DFT results

- Sr2HfPtO6 (space group C2/m), In substituting for Hf, 1 in 4: HSE06 (remark: doubtful) net spin moment of the cell 0.500 μB, largest spin moment on one atom 0.061 μB
- triclinic Mg$_{5}$Ga$_{4}$Al$_{4}$ (space group P$\bar{1}$, #2): r²SCAN+rVV10 density of states within about 0.4 eV of the Fermi level 0.348 states/eV per atom
- BaBF5 (space group Pmn21), (100) surface, 9.9 Å film: HSE06 electron affinity 1.21 eV
- trigonal SrGeTeO$_{6}$ (space group P312, #149), (11$\bar{2}$0)-oriented surface, film 5.1 angstroms in thickness: HSE06 theoretical smallest direct gap 3.898 eV
- triclinic CsSe$_{3}$ (space group P$\bar{1}$, #2): HSE06 volume 38.0 Å³ per atom
- trigonal Ca$_{2}$MgAg$_{3}$ (space group P$\bar{3}$m1, #164), sodium-for-calcium substitution (NaCa) (site 2 of 3), 1-in-12 replacement: HSE06 substitution energy 0.73 eV
- trigonal CsLiHgF$_{6}$ (space group P312, #149), (11$\bar{2}$0)-oriented surface, film 8.2 angstroms in thickness: PBEsol (remark: doubtful: the cells may differ in a second way, such as a distortion that only some of them made, so their differences needn't come from the stated change) ionization energy 7.46 eV
- monoclinic YZrSe$_{3}$ (space group P2$_{1}$/m, #11): PBEsol formation energy -1.60 eV per atom
- orthorhombic CuHgSI (space group Pna2$_{1}$, #33), (010)-oriented surface, film 8.3 angstroms in thickness: LDA electron affinity 4.43 eV
- C15 Laves phase BaPt$_{2}$, copper-for-platinum substitution (CuPt), 1-in-16 replacement: LDA (remark: doubtful: it includes the strain energy of another functional's geometry) substitution energy 1.16 eV
- monoclinic ordered PbS$_{0.5}$Se$_{0.25}$Te$_{0.25}$ (space group Pm, #6), neutral antisite sulfur on the selenium sublattice (SSe), 32 atoms per supercell: r²SCAN+rVV10 mean outward shift of the defect site's first shell of neighbours -0.038 Å, largest shift of a host atom 0.086 Å
- ScGeTe3 (space group P21/m), sheet, 1 layer: r²SCAN+rVV10 mean distance to the nearest neighbour 2.778 Å, height between the outermost atoms 7.004 Å, lattice constant a 3.936 Å, lattice constant b 7.276 Å
- rhombohedral InGa$_{2}$B$_{2}$P$_{5}$ (space group R3m, #160), germanium-for-phosphorus substitution (GeP) (site 5 of 5), 1-in-15 replacement: PET-OMAD-S (machine-learned potential) substitution energy 1.11 eV
- orthorhombic perovskite calcium titanate, tantalum-for-titanium substitution (TaTi), 1-in-8 replacement: r2SCAN substitution energy 0.84 eV
- orthorhombic Co$_{4}$PtNi$_{3}$ (space group Pmma, #51), neutral antisite platinum on the cobalt sublattice (PtCo) (site 1 of 2), relative to the pure elements, supercell of 32 atoms: N12 (remark: doubtful: it includes the strain energy of another functional's geometry) formation energy -0.14 eV
- HfAuAg, (110) film, about 8 Å thick: PBEsol work function 4.46 eV
- trigonal Ti$_{6}$CO$_{2}$ (space group P$\bar{3}$1m, #162): PBEsol density of states within about 0.4 eV of the Fermi level 0.822 states/eV per atom
- orthorhombic BaMg$_{2}$Ga$_{6}$ (space group Immm, #71), (100)-oriented surface, film 6.5 angstroms in thickness: r2SCAN work function 3.72 eV
- beta-H$_{2}$CoO$_{2}$, 2D form, 4-layer slab: LDA work function 1.95 eV
- Ti2TaMn3 (space group P4/mmm), (110) surface, 8.4 Å film: AM05 (remark: doubtful) work function 4.22 eV
- tetragonal Au$_{2}$PdSn (space group I$\bar{4}$m2, #119), cadmium-for-palladium substitution (CdPd), 1-in-8 replacement: r²SCAN+SOC (remark: doubtful) density of states within about 0.4 eV of the Fermi level 0.390 states/eV per atom
- HfVS$_{2}$Se$_{2}$, neutral vanadium vacancy ($\mathrm{Vac_{V}}$) in a sheet, 36 atoms per supercell: PBEsol height between the outermost atoms 3.274 Å, mean outward shift of the defect site's first shell of neighbours 0.147 Å, largest shift of a host atom 0.284 Å
- B2 NiMn (space group Pm-3m), In substituting for Mn, 1 in 16: r2SCAN density of states within about 0.4 eV of the Fermi level 0.490 states/eV per atom, spin polarisation near the Fermi level -38.36 %, net spin moment of the cell 72.18 μB, largest spin moment on one atom 3.889 μB
- C15 TiCo$_{2}$, indium-for-cobalt substitution (InCo), 1-in-16 replacement: r2SCAN lattice constant a 6.771 Å, mean distance from the doped site to its 6 nearest neighbours 2.504 Å, change in volume per atom 9.057 %
- tetragonal ZrTi$_{2}$V$_{2}$N$_{5}$ (space group I4/mmm, #139): OFR2 theoretical band gap 0.00 eV
- monoclinic ordered Sn$_{0.5}$GeSi$_{1.5}$N$_{4}$ (space group Cc, #9): r2SCAN theoretical band gap 3.30 eV
- orthorhombic Mn$_{3}$Ir$_{4}$Ga (space group Pmmm, #47), neutral iridium vacancy (VIr) (next to 4 Ga, 4 Ir and 4 Mn), relative to the pure elements, supercell of 32 atoms: PBEsol (remark: doubtful) formation energy 1.75 eV
- Sn3S3Se2Te (space group Cm), sheet, 1 layer: LDA (remark: doubtful) electron affinity 5.77 eV
- In2GeSTe2 (space group I4mm), (110) surface, 8.9 Å film: HSE06 theoretical band gap 0.00 eV
- rhombohedral Pd$_{5}$In (space group R32, #155), neutral indium vacancy (VIn), 24 atoms per supercell: HISS density of states within about 0.4 eV of the Fermi level 0.784 states/eV per atom
- orthorhombic Fe$_{3}$Co$_{7}$Pd$_{2}$ (space group Pmmm, #47), neutral antisite palladium on the iron sublattice (PdFe) (next to 8 Co and 4 Fe), relative to the pure elements, supercell of 36 atoms: PBEsol formation energy 0.15 eV
- cubic Hf$_{3}$UN$_{4}$ (space group Pm$\bar{3}$m, #221): LDA (VWN) density of states within about 0.4 eV of the Fermi level 0.543 states/eV per atom